DFT results

r2SCAN with HSE06's shift predicts that a-Hf–Zr–Si–Y–O (20.3 at.% Hf, 6.1 at.% Zr, 4.4 at.% Si, 3 at.% Y and 66.2 at.% O) (remark: a learned potential made the glass) has a calculated E_Tauc of 5.526 eV and an index of refraction at 633 nm of 2.014. r2SCAN+rVV10 gives a-Hf19.7Zr13.7O66.7 (remark: a learned potential made the glass; this method failed its lab check; its conductivities tend to be low) a vibrational thermal conductivity at 600 K in the Allen–Feldman model of 1.06 W/mK. HSE gives interstitial Ag in amorphous SiO2 (remark: this method failed its lab check; a learned potential made the glass; HSE06 spreads holes too much in silica) a site-to-site standard deviation of the ε(+1/0) transition level relative to the valence band maximum of 0.22 eV and a site-to-site standard deviation of the ε(0/-1) transition level relative to the valence band maximum of 0.27 eV. r²SCAN predicts that amorphous FeNiSiB alloy (atomic ratio Fe:Ni:Si:B = 57:14:7:22) (remark: a learned potential made the glass; this method failed its lab check) has a lattice thermal conductivity at 300 K of 0.87 W/mK. r2SCAN+rVV10 predicts that a-Zn–Ga–In–Al–O (14.1 at.% Zn, 12.8 at.% Ga, 9.9 at.% In, 6 at.% Al and 57.2 at.% O) (remark: a learned potential made the glass; this method failed its lab check; its conductivities tend to be low) has a vibrational thermal conductivity at 100 K in the Allen–Feldman model of 0.432 W/mK, a vibrational thermal conductivity at 150 K in the Allen–Feldman model of 0.560 W/mK, a vibrational thermal conductivity at 200 K in the Allen–Feldman model of 0.645 W/mK, a vibrational thermal conductivity at 250 K in the Allen–Feldman model of 0.704 W/mK, a vibrational thermal conductivity at 400 K in the Allen–Feldman model of 0.797 W/mK and a vibrational thermal conductivity at 500 K in the Allen–Feldman model of 0.826 W/mK. r2SCAN+rVV10 gives a-Zr–Ta–Hf–La–O (11.4 at.% Zr, 9.8 at.% Ta, 5.9 at.% Hf, 5.5 at.% La and 67.4 at.% O) (remark: a learned potential made the glass) a volumetric mass density of 7.182 g/cm^3, a modulus of elasticity in tension of 110.956 GPa, a mean cation coordination number of 6.482, an average bond length d_avg of 2.164 angstrom and a ΔE_form of -3.505 eV atom⁻¹. r2SCAN+rVV10 predicts that a-GaSeS (atomic ratio Ga:Se:S = 12:53:35) (remark: a learned potential made the glass; its conductivities tend to be high) has a Cahill minimum lattice thermal conductivity at 300 K of 0.30 W/mK, a glass-limit thermal conductivity from Cahill's formula for T ≫ ΘD of 0.31 W/mK, a longitudinal speed of sound of 2.43 km s⁻¹ and a shear wave velocity of 1.30 km s⁻¹. r2SCAN+rVV10 predicts that amorphous Ge45Sb11Se29Te15 (remark: a learned potential made the glass) has a phonon heat capacity Cv(100 K) in the harmonic approximation of 0.207 kJ/(kg K), a phonon heat capacity Cv(150 K) in the harmonic approximation of 0.242 kJ/(kg K), a phonon heat capacity Cv(200 K) in the harmonic approximation of 0.258 kJ/(kg K), a phonon heat capacity Cv(250 K) in the harmonic approximation of 0.266 kJ/(kg K), a phonon heat capacity Cv(300 K) in the harmonic approximation of 0.271 kJ/(kg K) and a phonon heat capacity Cv(400 K) in the harmonic approximation of 0.276 kJ/(kg K). r²SCAN predicts that amorphous NiHfZr alloy (atomic ratio Ni:Hf:Zr = 55:25:20) (remark: a learned potential made the glass) has a density d of 10.1 g/cm^3. r2SCAN with HSE06's shift gives a-Si:H (56 at.% Si and 44 at.% H, 1.968 g/cc) (remark: a learned potential made the glass; this method failed a lab check: refractive index) an index of refraction at 633 nm of 3.221. r2SCAN+rVV10 predicts that a-Sn–In–Si–O (27.2 at.% Sn, 4.1 at.% In, 2.7 at.% Si and 66 at.% O) (remark: a learned potential made the glass) has a phonon heat capacity Cv(500 K) in the harmonic approximation of 0.457 kJ/(kg K) and a phonon heat capacity Cv(600 K) in the harmonic approximation of 0.473 kJ/(kg K). r²SCAN predicts that a-Zn–Ga–Zr–O (24.4 at.% Zn, 12.6 at.% Ga, 6.5 at.% Zr and 56.4 at.% O) (remark: a learned potential made the glass) has a static relative permittivity εr of 13.944.